First-principles data

Task: estimate the GGA-PBE result for CsCrSe2 [R-3m].
Answer: volume 26.7 Å³/atom

Task: estimate the r²SCAN result for CsIr2As2 [I4/mmm].
Answer: density 9.19 g/cm³, cohesive energy 4.70 eV/atom and states at Fermi level 0.25 per eV per atom

Task: estimate the GGA-PBE result for WRhB [Pnma].
Answer: density 13.95 g/cm³, energy above competing phases 79 meV/atom, cohesive energy 7.06 eV/atom and states at Fermi level 0.28 per eV per atom

Task: estimate the r²SCAN+D4 result for HfNCl [R-3m].
Answer: volume 17.2 Å³/atom

Task: estimate the PBE force theorem, Monte Carlo result for perovskite CaFeO3 [Pnma] (transition: Curie).
Answer: Curie temperature by the force theorem 343 K

Task: estimate the r²SCAN result for KScBr4 [Cmc21].
Answer: density 3.36 g/cm³, energy above competing phases 51 meV/atom and cohesive energy 3.64 eV/atom

Task: estimate the GGA-PBE result for Hf2CrRe3 [P63/mmc].
Answer: density 15.99 g/cm³, energy above competing phases -32 meV/atom, cohesive energy 7.09 eV/atom and states at Fermi level 0.99 per eV per atom

Q: What does r²SCAN give for CsRbMgFeF6 [I-4m2]?
A: The energy of formation is -3.07 eV/atom.

Task: estimate the r²SCAN+U result for FeO [Pm-3n].
Answer: energy of formation -1.28 eV/atom
When FeO (Fm-3m) is measured, the formation enthalpy is -63.7 kcal/mol (nominal FeO).

Q: What does GGA-PBE give for V5Ni4P4 [I4/m]?
A: The energy of formation is -0.77 eV/atom.

Task: estimate the r²SCAN+rVV10 result for K4SBr2 [R-3m].
Answer: energy of formation -1.61 eV/atom

Q: What does r²SCAN+rVV10 give for layered perovskite K2NiF4?
A: The net moment is 0.00 μB/atom.

Q: What does r²SCAN+U fit to orders, mean field give for Rb2NiF5 [P4/mmm] (transition: Néel)?
A: The mean-field Néel temperature by the fit to orders is 285 K.

Task: estimate the HSE06 result for La3LuO4Br4 [P4mm].
Answer: net moment 0.00 μB/atom

Q: What does r²SCAN+rVV10 give for Ac2O3 [P-3m1]?
A: The net moment is 0.00 μB/atom.

Q: What does r²SCAN give for ThSe3 [Pnma]?
A: The energy of formation is -1.58 eV/atom.

Task: estimate the GGA-PBE result for Sr2ScOsO6 [I4/m].
Answer: density 6.45 g/cm³, energy above competing phases -50 meV/atom, cohesive energy 5.96 eV/atom and states at Fermi level 0.06 per eV per atom

Q: What does r²SCAN+U give for CuCrF6 [P21/c]?
A: The volume is 11.4 Å³/atom.

Q: What does r²SCAN+rVV10 give for PaPS [I4/mmm]?
A: The net moment is 0.00 μB/atom.

Q: What does GGA-PBE give for Cr2BS4 [Fd-3m]?
A: The energy of formation is -0.49 eV/atom.

Q: What does r²SCAN0 give for Li2HfO3 [C2/c]?
A: The net moment is 0.00 μB/atom.

Task: estimate the r²SCAN+rVV10 result for LiScTe2 [P-3m1].
Answer: energy of formation -1.39 eV/atom

Task: estimate the r²SCAN result for InOF [P42/m].
Answer: net moment 0.00 μB/atom

Q: What does G0W0 from r²SCAN, before the exciton give for Ca2WPN5 [Ima2]?
A: The calculated band gap by G0W0, before the exciton is 1.82 eV.